Computed values

## TiSi2 thermal ALD using Ti(CH3)Cl3 first, SiH4 second and H2 third, on the Si/Ti-terminated C54-TiSi2(131) substrate (a < b < c), doses: 10 Pa for 2 s then 100 Pa for 10 s then 100 Pa for 10 s, with 5 s purges
a mean-field microkinetic model on rev-vdW-DF2 (worse than guessing on published processes) results
remark: this model missed its lab check; growth from the precursor alone may be false; the model has no sink for the precursor's carbon, so any that stays limits growth; some by-products' volatility is assumed; saturation is unsure, as dense layers rebuild the surface; rests on which adsorbates are assumed to crowd each other; the precursor may go on decomposing, so the real window may end far lower; the film may be impure; by-products leave only because the model's crowding weakens their binding
ALD window start temperature (temperature scan 50 to 400 °C): 250 °C

## thermal atomic layer deposition of Ru on Ru(10-11) using Ru(EtCp)2 and O3, doses: 10 Pa for 2 s then 100 Pa for 10 s, with 5 s purges
a mean-field microkinetic model on r²SCAN+rVV10//rev-vdW-DF2 (worse than guessing on published processes) results
remark: this model missed its lab check; the model has no sink for the precursor's carbon, so any that stays limits growth; saturation is unsure, as dense layers rebuild the surface
ALD window start temperature (temperature scan 50 to 400 °C): 225 °C

## thermal Cu(hfac)(cod)/SiH(CH3)3 ALD process for Cu on Cu(111), doses: 10 Pa for 2 s then 100 Pa for 10 s, with 5 s purges, cod: 1,5-cyclooctadiene, hfac: hexafluoroacetylacetonate
a mean-field microkinetic model on optB88-vdW//rev-vdW-DF2 (worse than guessing on published processes) results
remark: this model missed its lab check; the precursor already loosens a ligand as it lands; the model has no sink for the precursor's carbon, so any that stays limits growth
ALD window start temperature (temperature scan 50 to 400 °C): 50 °C